Cr₇Ho₈MoO₃₂ (space group No. 23)
functional: r²SCAN+U
remark: 4f levels left out
theoretical bandgap: 0.4 eV

Cl₅ErRb₂ (space group No. 62)
functional: hybrid DFT (HSE06)
remark: 4f levels left out
theoretical bandgap: 6.2 eV